We ran ωB97X-D3(BJ) on gaseous Ti(MeCp)F3 (name: trifluoro(methylcyclopentadienyl)titanium) and found that its zero-point energy is 3.287 eV. We ran ωB97X-D3(BJ) on gaseous SiMe3Br⁻ (doublet, in loosely held pieces, anion of: bromotrimethylsilane) (remark: the ion is at best metastable) and found that its zero-point energy is 3.016 eV. When gaseous VO(OH)3⁺ (doublet, cation of: trihydroxooxovanadium) is calculated with ωB97X-D3(BJ), the zero-point energy is 1.164 eV, the lowest normal-mode frequency (harmonic) is 134 1/cm and the maximum harmonic vibrational wavenumber is 3809 1/cm. When gaseous W(tBu)F5⁻ (doublet, anion of: (tert-butyl)pentafluorotungsten) is calculated with ωB97X-D3(BJ), the zero-point energy is 3.587 eV. When gaseous In(OH)⁺ (doublet, cation of: hydroxoindium) is calculated with ωB97X-D3(BJ), the zero-point energy is 0.312 eV. When gaseous GeMe2(tBu)⁺ (singlet, cation of: (tert-butyl)dimethylgermanium) is calculated with ωB97X-D3(BJ), the zero-point energy is 5.304 eV. We ran ωB97X-D3(BJ) on gaseous Si3H8⁻ (doublet, anion of: trisilane) (remark: the ion is at best metastable) and found that its zero-point energy is 1.702 eV. When gaseous HfH(NMe2) (name: (dimethylamido)hydridohafnium) is calculated with ωB97X-D3(BJ), the zero-point energy is 2.367 eV. We ran ωB97X-D3(BJ) on gaseous AsPhCl2⁺ (doublet, cation of: dichloro(phenyl)arsine) and found that its zero-point energy is 2.574 eV. We ran ωB97X-D3(BJ) on gaseous Zn(OiPr)2⁻ (doublet, anion of: diisopropoxozinc) and found that its zero-point energy is 5.286 eV. We ran ωB97X-D3(BJ) on gaseous Al(SH)3⁻ (doublet, anion of: tris(sulfanyl)aluminium) and found that its zero-point energy is 0.754 eV, its lowest normal-mode frequency (harmonic) is 60 1/cm and its maximum harmonic vibrational wavenumber is 2749 1/cm. When gaseous Mo(O)H⁻ (quintet, anion of: hydridooxomolybdenum) is calculated with ωB97X-D3(BJ) (remark: a ground state's spin is unsure), the zero-point energy is 0.187 eV. When gaseous RuO2Br2⁺ (doublet, cation of: dibromodioxoruthenium) is calculated with ωB97X-D3(BJ), the zero-point energy is 0.240 eV, the lowest normal-mode frequency (harmonic) is 102 1/cm and the maximum harmonic vibrational wavenumber is 1097 1/cm. When gaseous FeCl (name: iron monochloride) is calculated with ωB97X-D3(BJ) (remark: a ground state's spin is unsure), the zero-point energy is 0.025 eV and the harmonic frequency ω$_{e}$ is 402 1/cm. We ran ωB97X-D3(BJ) on gaseous Zn(dmae)⁻ (singlet, rearranged, anion of: (2-dimethylaminoethoxo)zinc) and found that its zero-point energy is 3.868 eV. We ran ωB97X-D3(BJ) on gaseous TiCl(OMe)3 (name: chlorotrimethoxotitanium) and found that its zero-point energy is 3.472 eV. We ran ωB97X-D3(BJ) on gaseous In(CF3)3⁺ (doublet, cation of: tris(trifluoromethyl)indium) and found that its zero-point energy is 1.117 eV. When gaseous RhH(CO)⁺ (doublet, cation of: carbonylhydridorhodium) is calculated with ωB97X-D3(BJ), the zero-point energy is 0.406 eV. We ran ωB97X-D3(BJ) on gaseous AlH(SiH3) (name: hydrido(silyl)aluminium) and found that its zero-point energy is 0.807 eV, its lowest normal-mode frequency (harmonic) is 40 1/cm and its maximum harmonic vibrational wavenumber is 2234 1/cm. When gaseous AsFCl (name: chlorofluoroarsenic) is calculated with ωB97X-D3(BJ), the zero-point energy is 0.084 eV. We ran ωB97X-D3(BJ) on gaseous Ni(CO)3(OH2)⁻ (doublet, in loosely held pieces, anion of: aquatricarbonylnickel) and found that its zero-point energy is 1.263 eV. We ran ωB97X-D3(BJ) on gaseous CrBr3⁺ (triplet, cation of: chromium tribromide) (remark: a ground state's spin is unsure) and found that its zero-point energy is 0.082 eV. When gaseous NbF3⁺ (doublet, cation of: niobium trifluoride) is calculated with ωB97X-D3(BJ), the zero-point energy is 0.177 eV. We ran ωB97X-D3(BJ) on gaseous SiI4⁻ (doublet, anion of: silicon tetraiodide) and found that its zero-point energy is 0.087 eV, its lowest normal-mode frequency (harmonic) is 33 1/cm and its maximum harmonic vibrational wavenumber is 364 1/cm.